zinc-doped AlSb (F-43m) with a dopant concentration of 2.7×10²⁰ atoms/cm³ (1.56% of the aluminum replaced) (periodic neutral dopants, pristine r2SCAN+rVV10 cell) was studied in r²SCAN (remark: the same calculation in HSE06 missed its lab check), where its change from spin-orbit coupling in the optical effective mass (undoped host with as many holes in rigid bands) equals 19 %.
cubic SrTiO3 (Pm-3m) with Cl on 2.08% of the O sites (1.0×10²¹ cm⁻³) (periodic array of neutral dopants, at the undoped r2SCAN lattice) was studied in r²SCAN (remark: the same calculation in HSE06 missed its lab check; forms that distort the whole host were lower), where its change from spin-orbit coupling in the optical effective mass (undoped host with as many electrons in rigid bands) equals 1 %.